First-principles data

R3m GeTe(11-20) on Pnma YF3(010) by r2SCAN+rVV10 with HSE06 band edges -> valence band offset of GeTe with respect to YF3 6.13 eV, conduction band offset of GeTe with respect to YF3 -3.48 eV
GeTe(111) [Fm-3m]/WSe2(0001) [P63/mmc] interface by r2SCAN+rVV10 -> work of interfacial separation 0.304 J/m^2, shortest interatomic distance across the interface 3.09 Å, dipole-induced potential shift at the interface 0.145 eV
YbHg(100) [Pm-3m]/LaS(100) [Fm-3m] interface by r2SCAN+rVV10 -> work of interfacial separation 1.19 J/m^2, shortest interatomic distance across the interface 3.10 Å, work function of YbHg minus that of LaS 2.00 eV
interface of In0.125Al0.1875Ga0.6875P with GaAs1−xPx (x = 0.5625), strained to AlAs0.125P0.875 (001) by HSE06 + spin-orbit coupling -> conduction band offset of GaAs0.4375P0.5625 with respect to In0.125Al0.1875Ga0.6875P 0.138 eV, valence band offset of In0.125Al0.1875Ga0.6875P with respect to GaAs0.4375P0.5625 -0.382 eV, calculated band gap of In0.125Al0.1875Ga0.6875P 2.21 eV, calculated band gap of GaAs0.4375P0.5625 1.96 eV